Simulation summary

When AgAl (space group P-6m2) (+2.4% uniaxial strain along [0001]) is calculated with SevenNet-0 (machine-learned potential), the strain-induced change in total energy is 2.280 meV atom⁻¹ and the σ_uniaxial (tensile > 0) is 1.749 GPa.
When NiAs-type NiS (+2.4% biaxial strain in the (0001) plane) is calculated with PET-OMat-S (machine-learned potential), the strain-induced change in total energy is 8.643 meV atom⁻¹ and the average in-plane stress (tensile positive) is 4.251 GPa.
When SnPbSSe (space group R3m) (+2% biaxial strain in the (0001) plane, other dimensions held) is calculated with DFT-PBEsol, the strain-induced change in total energy is 7.371 meV atom⁻¹ and the average in-plane stress (tensile positive) is 2.360 GPa.
When Pb2HfZrO6 (space group I4mm) (+1% biaxial strain in the (110) plane) is calculated with DFT-PBEsol, the strain-induced change in total energy is 2.137 meV atom⁻¹ and the average in-plane stress (tensile positive) is 2.619 GPa.
When GeBi₄Te₇ (space group P3̄m1) (-1.5% biaxial strain in the (0001) plane) is calculated with rev-vdW-DF2, the strain-induced change in total energy is 3.146 meV atom⁻¹ and the average in-plane stress (tensile positive) is -1.000 GPa.
When 8H-ZnS (+0.75% uniaxial strain along [0001]) is calculated with SevenNet-0 (machine-learned potential), the strain-induced change in total energy is 0.368 meV atom⁻¹ and the σ_uniaxial (tensile > 0) is 0.780 GPa.
We ran MACE-MPA-0 (machine-learned potential) on CrMnV2O8 (space group C2/m) (-1% biaxial strain in the (001) plane) and found that its strain-induced change in total energy is 1.486 meV atom⁻¹ and its average in-plane stress (tensile positive) is -1.870 GPa.
We ran SevenNet-0+D3(BJ) (machine-learned potential) on half-Heusler SnNiTi (+0.75% biaxial strain in the (001) plane) and found that its strain-induced change in total energy is 1.074 meV atom⁻¹ and its average in-plane stress (tensile positive) is 1.354 GPa.
When Cd₂PCl (space group R3m) (+2.4% biaxial strain in the (0001) plane) is calculated with vdW-DF-cx, the strain-induced change in total energy is 9.423 meV atom⁻¹ and the average in-plane stress (tensile positive) is 2.182 GPa.
We ran PET-MAD-S 1.6+D3(BJ) (machine-learned potential) on ordered W₀.₅Mo₀.₅S₁.₅Te₀.₅ (space group P3m1) (+3% biaxial strain in the (0001) plane) and found that its strain-induced change in total energy is 25.21 meV atom⁻¹ and its average in-plane stress (tensile positive) is 6.565 GPa.
When PbSrGe₂O₆ (space group P4/mmm) (+1.5% uniaxial strain along [001]) is calculated with DFT-r2SCAN, the strain-induced change in total energy is 1.859 meV atom⁻¹ and the σ_uniaxial (tensile > 0) is 3.661 GPa.
We ran MEAM (force field) on zinc-blende AlN (+1% biaxial strain in the (111) plane) and found that its strain-induced change in total energy is 2.400 meV atom⁻¹ and its average in-plane stress (tensile positive) is 3.643 GPa.